First-principles data

1. rhombohedral MgZnO2 (R-3m): PBE energy difference ΔE with respect to the Cm phase 41.20 meV/atom